First-principles data

Compound	Case	Theory	Remark	Quadrupole coupling C_Q of ¹⁷O [MHz]
amorphous InGaZnO4 of low density (4.75 g/cm³)	O atom (bonded to 2 Ga and 1 Zn at 1.83 to 2.00 Å), defect-free, quenched sample 3	r2SCAN with semicore states	such values missed their lab check; a learned potential made the glass	5.81